Within r²SCAN, the Σ7 (321)[-111] symmetric tilt grain boundary in fcc Al (pulled along its normal at 0 K with the lateral lattice held, 52-site bicrystal 4.9 Å across at its narrowest with boundaries 14 Å apart, 450 eV cutoff, strain counted from the clean bicrystal's length) is found to have a distance between the Al-Al neighbours that the load stretches most (at 0% strain) of 2.94 Å and a largest interstitial hole radius at 0% strain, measured to the nearest atom centre of 2.2 angstrom.